Calculated properties

Q: What does LAK on r2SCAN geometries give for a Ga atom (bonded to 4 O; 3.55 Å from the defect) at an O vacancy (charge 0; the missing O was bonded to 2 Ga and 1 Zn; nearest metals Ga at 1.5 Å, Ga at 1.6 Å, Zn at 2.4 Å, Ga at 3.3 Å and Zn at 3.5 Å) in a-InGaZnO (In:Ga:Zn = 1:3:6) (remark: such values missed their lab check; a learned potential made the glass)?
A: The ⁷¹Ga QCC (C_Q) is 17.6 MHz.